Relaxed structures from a DFT study of these cases:
- interstitial N in VSi2 (P6222)
- a neutral Si vacancy in VSi2 (P6222)
- N trapped at a vacancy of Si in VSi2 (P6222)
- a neutral V vacancy in VSi2 (P6222)
- N trapped at a vacancy of V in VSi2 (P6222)
- N migration by the interstitial mechanism in VSi2 (P6222)

They can include metastable forms, forms that only their symmetry keeps from distorting, and reference structures, such as a clean host or a free molecule. Many lattices were held, and may come from another functional. Learned potentials proposed many of the starting structures, and made any amorphous part.

A supercell (1 N, 108 Si and 54 V atoms), relaxed in r2SCAN:
163
Lattice="0 0 12.6569 13.5951 0 0 -6.7976 11.7737 0" pbc="T T T"
N 1.134 1.962 0.633
Si 3.424 4.584 1.038
V 1.137 5.912 1.043
V 7.927 9.786 1.043
Si 5.639 11.114 1.039
Si 5.622 0.64 1.056
Si 10.164 0.633 1.059
V -1.042 1.956 1.06
V 3.309 1.969 1.059
V 7.93 1.962 1.062
Si 5.697 3.292 1.059
Si 10.239 3.285 1.055
Si -1.135 4.562 1.052
Si 7.906 4.556 1.057
V -3.392 5.88 1.056
V 5.672 5.888 1.054
Si -1.106 7.216 1.058
Si 3.428 7.221 1.054
Si 7.961 7.198 1.055
Si -3.425 8.483 1.058
Si 1.102 8.5 1.055
Si 5.635 8.477 1.054
V -1.14 9.819 1.056
V 3.391 9.81 1.054
Si -3.396 11.137 1.053
Si 1.158 11.142 1.057
Si 1.004 0.391 1.288
Si 1.261 3.533 1.287
V 6.789 0.005 3.161
Si 4.529 1.275 3.166
Si 9.067 1.275 3.166
Si 6.794 2.649 3.166
Si 11.332 2.65 3.166
V -0.014 3.945 3.232
V 4.537 3.933 3.176
V 9.073 3.919 3.161
Si -2.264 5.202 3.167
Si 2.276 5.236 3.178
Si 6.8 5.201 3.166
Si -0.003 6.586 3.173
Si 4.539 6.576 3.166
Si 9.066 6.569 3.165
V -2.266 7.849 3.167
V 6.799 7.846 3.166
V 2.264 7.852 3.166
Si -4.528 9.112 3.173
Si -0.003 9.129 3.165
Si 4.524 9.122 3.166
Si -2.267 10.496 3.168
Si 2.264 10.498 3.166
Si 6.787 10.462 3.178
V -4.518 11.753 3.233
V 4.526 11.765 3.176
Si -0.034 1.298 3.267
Si 2.3 2.626 3.267
Si 3.439 0.635 5.295
Si 7.955 0.638 5.274
Si 12.467 0.619 5.301
V 1.133 1.962 5.316
V 5.669 1.964 5.278
V 10.191 1.961 5.279
Si -1.173 3.289 5.295
Si 3.394 3.305 5.301
Si 7.906 3.287 5.274
Si 1.174 4.573 5.289
Si 5.703 4.566 5.276
Si 10.222 4.564 5.275
V -1.132 5.889 5.281
V 3.406 5.893 5.281
V 7.934 5.885 5.275
Si -3.427 7.211 5.276
Si 1.105 7.219 5.278
Si 5.64 7.211 5.277
Si -1.105 8.488 5.276
Si 3.423 8.488 5.277
Si 7.958 8.479 5.278
V -3.4 9.81 5.281
V 1.129 9.813 5.275
V 5.657 9.806 5.282
Si -5.706 11.126 5.29
Si -1.158 11.135 5.275
Si 3.361 11.133 5.276
Si 1.112 0.624 7.376
Si 5.64 0.637 7.384
Si 10.162 0.636 7.384
V 3.408 1.962 7.374
V 7.931 1.962 7.383
V 12.453 1.962 7.374
Si 1.154 3.301 7.375
Si 5.699 3.289 7.384
Si 10.221 3.287 7.384
Si -1.163 4.569 7.388
Si 3.375 4.575 7.392
Si 7.906 4.561 7.385
V -3.396 5.886 7.385
V 1.134 5.896 7.383
V 5.667 5.886 7.385
Si -1.106 7.214 7.386
Si 3.427 7.217 7.384
Si 7.962 7.208 7.385
Si -3.425 8.484 7.386
Si 1.102 8.491 7.385
Si 5.637 8.481 7.385
V -1.135 9.812 7.385
V 3.396 9.812 7.385
V 7.93 9.802 7.383
Si -3.369 11.13 7.388
Si 1.157 11.137 7.385
Si 5.688 11.123 7.392
Si -0.03 1.255 9.426
Si 2.296 2.67 9.426
V 2.261 0.017 9.483
V 6.794 0.001 9.496
Si 4.539 1.281 9.487
Si 9.063 1.273 9.495
Si 11.322 2.644 9.487
Si 6.798 2.651 9.495
V 0.005 3.907 9.483
V 4.541 3.938 9.487
V 9.067 3.924 9.496
Si -2.266 5.199 9.495
Si 2.266 5.218 9.49
Si 6.804 5.202 9.493
Si -0.003 6.576 9.49
Si 4.536 6.575 9.489
Si 9.065 6.573 9.494
V -2.266 7.849 9.496
V 6.798 7.847 9.491
V 2.265 7.851 9.491
Si -4.529 9.123 9.491
Si -0.002 9.126 9.494
Si 4.528 9.123 9.489
Si -2.266 10.499 9.495
Si 2.26 10.496 9.493
Si 6.797 10.48 9.49
V 4.523 11.761 9.487
V 1.133 1.963 11.417
Si 3.442 0.618 11.581
Si 7.952 0.645 11.605
Si 12.488 0.615 11.57
V 5.666 1.963 11.608
V 10.195 1.961 11.608
Si -1.175 3.307 11.581
Si 3.373 3.31 11.569
Si 7.909 3.28 11.605
Si 1.161 4.578 11.587
Si 5.7 4.561 11.601
Si 10.223 4.564 11.605
V -1.138 5.9 11.601
V 3.404 5.899 11.595
V 7.933 5.883 11.604
Si -3.424 7.209 11.606
Si 1.101 7.223 11.592
Si 5.638 7.209 11.6
Si -1.108 8.489 11.606
Si 3.426 8.489 11.6
Si 7.963 8.475 11.592
V -3.394 9.798 11.602
V 1.13 9.816 11.604
V 5.659 9.8 11.595
Si -5.692 11.119 11.587
Si -1.16 11.134 11.605
Si 3.363 11.138 11.601

A supercell (1 N, 107 Si and 54 V atoms), relaxed in r2SCAN:
162
Lattice="0 0 12.6569 13.5951 0 0 -6.7976 11.7737 0" pbc="T T T"
N 1.075 1.697 0.78
V -0.998 1.975 1.049
V 1.138 5.911 1.05
V 3.418 9.824 1.048
Si 5.762 11.147 1.043
Si 5.582 0.627 1.054
Si 10.181 0.635 1.051
V 3.23 1.938 1.063
V 7.924 1.957 1.062
Si 5.687 3.286 1.061
Si 10.245 3.285 1.055
Si -1.146 4.567 1.057
Si 3.386 4.562 1.057
Si 7.902 4.553 1.056
V -3.391 5.877 1.054
V 5.664 5.882 1.053
Si -1.106 7.218 1.057
Si 3.426 7.22 1.055
Si 7.964 7.202 1.05
Si -3.43 8.488 1.057
Si 1.102 8.498 1.053
Si 5.643 8.485 1.054
V 7.926 9.738 1.051
V -1.149 9.819 1.052
Si -3.519 11.143 1.056
Si 1.158 11.142 1.052
Si 1.205 3.434 1.188
Si -2.282 10.51 3.144
Si 6.836 10.529 3.121
V 6.791 0.011 3.154
V 11.335 -0.001 3.152
Si 0.043 1.25 3.189
Si 4.509 1.279 3.159
Si 9.074 1.277 3.161
Si 2.271 2.639 3.246
Si 6.789 2.645 3.163
Si 11.356 2.637 3.158
V -0.005 3.942 3.209
V 4.53 3.93 3.174
V 9.074 3.915 3.159
Si -2.263 5.198 3.168
Si 2.267 5.221 3.175
Si 6.797 5.199 3.164
Si -0.002 6.587 3.168
Si 4.535 6.578 3.164
Si 9.065 6.562 3.162
V -2.265 7.845 3.166
V 6.799 7.842 3.164
V 2.264 7.857 3.163
Si -4.531 9.109 3.167
Si -0.008 9.135 3.16
Si 4.542 9.133 3.156
Si 2.268 10.498 3.16
V -4.524 11.758 3.23
Si 3.428 0.645 5.288
Si 7.957 0.639 5.27
Si 12.489 0.647 5.264
V 1.13 1.967 5.321
V 5.667 1.963 5.275
V 10.196 1.964 5.274
Si -1.163 3.287 5.285
Si 3.383 3.298 5.295
Si 7.905 3.286 5.271
Si 1.167 4.57 5.289
Si 5.697 4.564 5.275
Si 10.223 4.561 5.273
V -1.132 5.89 5.277
V 3.403 5.892 5.279
V 7.932 5.886 5.274
Si -3.429 7.209 5.271
Si 1.108 7.219 5.275
Si 5.641 7.212 5.274
Si -1.106 8.491 5.272
Si 3.43 8.493 5.268
Si 7.954 8.487 5.274
V -3.404 9.82 5.267
V 1.132 9.816 5.271
V 5.669 9.817 5.258
Si -5.695 11.131 5.289
Si -1.162 11.134 5.266
Si 3.377 11.138 5.269
Si 1.106 0.627 7.389
Si 5.638 0.637 7.381
Si 10.169 0.637 7.381
V -1.134 1.962 7.379
V 3.401 1.964 7.384
V 7.931 1.962 7.383
Si 1.159 3.3 7.391
Si 5.694 3.288 7.385
Si 10.224 3.286 7.383
Si -1.161 4.566 7.385
Si 3.374 4.571 7.393
Si 7.903 4.561 7.383
V -3.397 5.887 7.383
V 1.135 5.895 7.384
V 5.665 5.888 7.384
Si -1.105 7.216 7.383
Si 3.428 7.218 7.382
Si 7.959 7.211 7.382
Si -3.426 8.488 7.383
Si 1.104 8.491 7.382
Si 5.639 8.493 7.379
V -1.133 9.813 7.383
V 3.401 9.815 7.38
V 7.929 9.808 7.388
Si -3.37 11.134 7.386
Si 1.16 11.138 7.381
Si 5.695 11.133 7.384
V 2.266 0.002 9.489
Si -0.005 1.276 9.475
Si 4.53 1.273 9.492
Si 9.064 1.273 9.493
Si 2.268 2.642 9.476
Si 6.794 2.646 9.495
Si 11.327 2.646 9.49
V -0.004 3.919 9.486
V 4.529 3.924 9.493
V 9.062 3.923 9.493
Si -2.266 5.199 9.493
Si 2.263 5.202 9.495
Si 6.796 5.197 9.492
Si -0.003 6.571 9.492
Si 4.529 6.571 9.493
Si 9.062 6.57 9.492
V -2.267 7.848 9.493
V 2.264 7.85 9.49
V 6.794 7.843 9.489
Si -4.533 9.127 9.492
Si 0 9.124 9.492
Si 4.531 9.123 9.489
Si -2.269 10.496 9.491
Si 2.264 10.497 9.491
Si 6.81 10.498 9.519
V -0.003 11.772 9.494
V 4.531 11.768 9.492
Si 3.433 0.621 11.595
Si 7.949 0.643 11.603
Si 12.475 0.633 11.589
V 1.115 1.953 11.605
V 5.663 1.959 11.608
V 10.194 1.964 11.606
Si -1.171 3.297 11.588
Si 3.373 3.283 11.593
Si 7.906 3.276 11.603
Si 1.148 4.57 11.597
Si 5.693 4.554 11.604
Si 10.219 4.562 11.602
V -1.14 5.893 11.607
V 3.394 5.88 11.608
V 7.931 5.875 11.6
Si -3.427 7.207 11.603
Si 1.102 7.22 11.595
Si 5.638 7.204 11.602
Si -1.109 8.489 11.602
Si 3.427 8.487 11.597
Si 7.958 8.477 11.59
V -3.396 9.798 11.596
V 1.128 9.815 11.601
V 5.655 9.799 11.6
Si -1.168 11.133 11.605
Si 3.366 11.141 11.601
Si -5.681 11.134 11.658

A supercell (1 N, 108 Si and 53 V atoms), relaxed in r2SCAN:
162
Lattice="0 0 12.6569 13.5951 0 0 -6.7976 11.7737 0" pbc="T T T"
Si 5.653 0.615 1.026
V 3.4 9.807 1.046
V 7.928 9.799 1.03
Si 1.175 11.131 1.046
Si 5.692 11.129 1.046
Si 1.15 0.622 1.081
Si 10.174 0.636 1.051
V 3.369 1.888 1.139
V -1.126 1.958 1.061
V 7.945 1.958 1.056
Si 1.144 3.258 1.059
Si 5.702 3.271 1.06
Si 10.235 3.284 1.058
Si 3.364 4.545 1.063
Si -1.16 4.569 1.053
Si 7.906 4.561 1.056
V 1.135 5.89 1.054
V 5.662 5.877 1.052
V 10.196 5.882 1.056
Si -1.112 7.218 1.056
Si 3.426 7.21 1.054
Si 7.958 7.209 1.052
Si -3.438 8.495 1.054
Si 1.098 8.492 1.054
Si 5.639 8.483 1.05
V -1.173 9.831 1.079
Si -3.512 11.112 1.068
N 3.42 0.323 3.08
Si 4.798 1.427 3.127
Si 6.822 10.511 3.139
V 6.852 0.005 3.154
V 11.347 0.001 3.162
Si 0.026 1.276 3.181
Si 9.089 1.275 3.17
Si 11.349 2.647 3.172
Si 2.208 2.733 3.189
Si 6.89 2.703 3.18
V 4.534 3.932 3.17
V 9.078 3.939 3.166
V -0.008 3.953 3.164
Si -2.263 5.207 3.166
Si 2.264 5.218 3.168
Si 6.803 5.22 3.166
Si -0.002 6.587 3.163
Si 4.534 6.575 3.164
Si 9.065 6.596 3.165
V -2.273 7.845 3.16
V 6.796 7.846 3.166
V 2.266 7.854 3.162
Si -4.539 9.14 3.166
Si -0.001 9.139 3.161
Si 4.548 9.133 3.155
Si 2.279 10.498 3.157
Si -2.289 10.554 3.182
Si 3.224 0.579 4.983
Si -5.626 11.126 5.24
Si 7.969 0.648 5.277
Si 12.498 0.644 5.275
V 1.121 1.98 5.296
V 5.678 1.979 5.285
V 10.205 1.967 5.281
Si 3.385 3.247 5.275
Si -1.155 3.291 5.277
Si 7.922 3.298 5.295
Si 1.171 4.567 5.277
Si 5.695 4.564 5.274
Si 10.231 4.567 5.278
V -1.129 5.894 5.272
V 3.403 5.895 5.277
V 7.933 5.885 5.278
Si -3.423 7.21 5.273
Si 1.107 7.221 5.272
Si 5.642 7.209 5.273
Si -1.106 8.5 5.268
Si 3.434 8.491 5.268
Si 7.968 8.49 5.27
V -3.397 9.776 5.312
V 1.137 9.82 5.268
V 5.682 9.814 5.26
Si 3.378 11.139 5.273
Si -1.186 11.182 5.256
Si -3.373 11.176 7.343
Si 1.111 0.628 7.373
Si 5.622 0.646 7.374
Si 10.171 0.639 7.383
V -1.131 1.964 7.386
V 3.405 1.957 7.383
V 7.935 1.964 7.391
Si 1.167 3.287 7.389
Si 5.698 3.289 7.389
Si 10.232 3.29 7.387
Si -1.155 4.569 7.385
Si 3.373 4.561 7.377
Si 7.905 4.569 7.393
V -3.394 5.887 7.387
V 1.135 5.895 7.383
V 5.667 5.891 7.384
Si -1.102 7.218 7.382
Si 3.429 7.215 7.383
Si 7.96 7.212 7.383
Si -3.426 8.493 7.387
Si 1.108 8.495 7.379
Si 5.641 8.492 7.379
V -1.132 9.822 7.366
V 3.405 9.814 7.38
V 7.928 9.811 7.385
Si 1.161 11.14 7.378
Si 5.702 11.135 7.38
V 6.796 0.001 9.486
Si 0.007 1.27 9.486
Si 4.527 1.274 9.493
Si 9.068 1.274 9.493
Si 2.266 2.642 9.49
Si 6.795 2.644 9.496
Si 11.333 2.647 9.496
V 0.002 3.923 9.493
V 4.528 3.92 9.491
V 9.064 3.923 9.495
Si -2.262 5.199 9.495
Si 2.269 5.197 9.493
Si 6.796 5.197 9.496
Si 0 6.575 9.493
Si 4.529 6.569 9.494
Si 9.063 6.572 9.493
V -2.267 7.849 9.489
V 2.263 7.85 9.492
V 6.793 7.844 9.492
Si -4.535 9.124 9.483
Si -0.004 9.13 9.488
Si 4.531 9.122 9.487
Si -2.279 10.503 9.463
Si 2.264 10.498 9.489
Si 6.798 10.496 9.492
V -4.531 11.769 9.491
V 4.533 11.772 9.49
Si 3.428 0.624 11.613
Si 7.953 0.637 11.599
Si 12.496 0.639 11.599
V 1.128 1.959 11.594
V 5.667 1.957 11.602
V 10.2 1.961 11.603
Si -1.155 3.282 11.604
Si 3.374 3.262 11.603
Si 7.907 3.281 11.603
Si 1.164 4.556 11.606
Si 5.689 4.552 11.605
Si 10.226 4.561 11.604
V -1.131 5.887 11.602
V 3.402 5.874 11.611
V 7.93 5.881 11.602
Si -3.424 7.206 11.602
Si 1.103 7.212 11.602
Si 5.637 7.204 11.601
Si -1.111 8.495 11.605
Si 3.426 8.483 11.6
Si 7.961 8.482 11.59
V -3.398 9.803 11.571
V 1.132 9.812 11.599
V 5.662 9.808 11.594
Si -5.696 11.136 11.597
Si -1.176 11.119 11.591
Si 3.372 11.134 11.598

A supercell (1 N, 108 Si and 53 V atoms), relaxed in r2SCAN:
162
Lattice="0 0 12.6569 13.5951 0 0 -6.7976 11.7737 0" pbc="T T T"
Si 0.967 0.654 0.937
Si -3.232 11.119 0.938
V 3.398 1.936 1.04
V -5.662 9.838 1.04
Si 10.165 0.637 1.058
Si 5.658 0.654 1.057
V -1.11 1.953 1.077
V 7.94 1.966 1.053
Si 1.17 3.266 1.066
Si 5.699 3.287 1.053
Si 10.227 3.288 1.054
Si -1.154 4.564 1.056
Si 3.376 4.56 1.052
Si 7.906 4.564 1.052
V 1.136 5.885 1.053
V 5.665 5.887 1.055
V 10.194 5.888 1.054
Si -1.111 7.209 1.056
Si 3.425 7.209 1.052
Si 7.954 7.214 1.053
Si -3.434 8.507 1.066
Si 1.103 8.485 1.054
Si 5.631 8.486 1.053
V -1.155 9.82 1.077
V 3.39 9.807 1.053
Si 1.164 11.136 1.058
Si 5.672 11.119 1.057
N 2.266 0.001 1.847
V 6.802 0.003 3.174
Si -0.047 1.311 3.227
Si 4.559 1.309 3.17
Si 9.065 1.278 3.166
Si 6.795 2.649 3.163
Si 2.284 2.678 3.185
Si 11.328 2.651 3.172
V -0.005 3.949 3.168
V 4.541 3.939 3.167
V 9.064 3.924 3.162
Si -2.264 5.201 3.161
Si 2.269 5.193 3.162
Si 6.798 5.202 3.162
Si -0.001 6.572 3.161
Si 4.532 6.572 3.162
Si 9.061 6.581 3.162
V -2.26 7.824 3.168
V 2.265 7.85 3.162
V 6.789 7.834 3.167
Si -4.549 9.095 3.185
Si 0.002 9.123 3.172
Si 4.535 9.125 3.163
Si -2.218 10.462 3.227
Si 2.265 10.496 3.166
Si 6.771 10.464 3.171
V 4.528 11.771 3.174
Si 3.333 0.629 5.185
Si -5.598 11.145 5.185
Si 7.964 0.64 5.276
Si 12.483 0.628 5.291
V 1.133 1.969 5.274
V 5.663 1.968 5.275
V 10.19 1.965 5.278
Si -1.158 3.285 5.275
Si 3.379 3.284 5.277
Si 7.902 3.289 5.273
Si 1.164 4.563 5.271
Si 5.694 4.568 5.276
Si 10.221 4.564 5.273
V -1.133 5.887 5.27
V 3.4 5.89 5.273
V 7.93 5.884 5.273
Si -3.429 7.211 5.271
Si 1.109 7.21 5.273
Si 5.635 7.206 5.276
Si -1.107 8.489 5.274
Si 3.428 8.485 5.273
Si 7.951 8.49 5.277
V -3.398 9.805 5.274
V 1.14 9.809 5.278
V 5.666 9.806 5.275
Si -1.153 11.146 5.292
Si 3.366 11.133 5.276
Si 1.102 0.621 7.354
Si 5.631 0.642 7.381
Si 10.168 0.638 7.383
V 3.405 1.958 7.37
V 7.929 1.963 7.382
V 12.459 1.963 7.381
Si 1.161 3.282 7.381
Si 5.693 3.287 7.383
Si 10.225 3.288 7.383
Si -1.161 4.566 7.383
Si 3.37 4.563 7.382
Si 7.904 4.564 7.384
V -3.397 5.887 7.383
V 1.132 5.887 7.383
V 5.665 5.887 7.386
Si -1.105 7.208 7.383
Si 3.426 7.21 7.384
Si 7.959 7.211 7.382
Si -3.426 8.492 7.381
Si 1.105 8.485 7.383
Si 5.637 8.487 7.383
V -1.13 9.81 7.381
V 3.401 9.811 7.382
V 7.925 9.816 7.37
Si 1.162 11.135 7.382
Si 5.699 11.132 7.381
Si -3.368 11.153 7.354
V 2.266 0 9.465
V 6.801 0.003 9.485
Si 0.004 1.269 9.471
Si 4.539 1.283 9.479
Si 9.066 1.277 9.492
Si 2.271 2.649 9.474
Si 11.331 2.649 9.493
Si 6.8 2.653 9.491
V 0.001 3.924 9.487
V 4.534 3.926 9.491
V 9.065 3.926 9.493
Si -2.264 5.2 9.493
Si 2.265 5.198 9.492
Si 6.799 5.202 9.493
Si -0.002 6.574 9.493
Si 4.53 6.572 9.493
Si 9.065 6.575 9.492
V -2.267 7.85 9.487
V 2.264 7.848 9.493
V 6.796 7.847 9.491
Si -4.537 9.124 9.474
Si -0.002 9.124 9.493
Si 4.529 9.121 9.491
Si -2.27 10.505 9.471
Si 2.263 10.496 9.492
Si 6.79 10.491 9.479
V 4.528 11.771 9.485
Si 7.96 0.639 11.601
Si 12.482 0.639 11.585
Si 3.416 0.652 11.552
V 1.133 1.965 11.565
V 5.67 1.964 11.595
V 10.199 1.961 11.602
Si -1.157 3.282 11.603
Si 3.37 3.284 11.599
Si 7.905 3.286 11.601
Si 1.16 4.559 11.602
Si 5.692 4.563 11.601
Si 10.228 4.563 11.602
V -1.133 5.887 11.604
V 3.397 5.883 11.601
V 7.932 5.891 11.601
Si -3.426 7.214 11.602
Si 1.102 7.21 11.602
Si 5.637 7.211 11.601
Si -1.109 8.491 11.603
Si 3.424 8.487 11.601
Si 7.959 8.489 11.599
V -3.399 9.809 11.566
V 1.13 9.812 11.602
V 5.66 9.81 11.595
Si -5.682 11.121 11.552
Si -1.152 11.134 11.585
Si 3.37 11.134 11.601
